{"formula": "clean Ru(0001)", "case": "surface Ru atom (bonded to 9 Ru, and to O and C of the adsorbate; level with the adsorbate-free surface's top heavy atom; one of 3 alike) beside intact adsorbed Cr(CO)6, 0.99 nm⁻² coverage", "xc": "r²SCAN ΔSCF on r²SCAN+rVV10 geometries", "remark": "its lab check passed, but had no case like this; at best metastable, as a reacted form is lower", "Ru 3d5/2 BE (vs. EF, one-point calibration to experiment) [eV]": 279.95, "EB(Ru 3d5/2) − EB(substrate Ru 3d5/2) [eV]": -0.04, "ΔBE_initial(Ru 3d5/2) vs. substrate peak [eV]": -0.05, "relaxation contribution to the Ru 3d5/2 chemical shift with respect to the substrate peak [eV]": 0.01}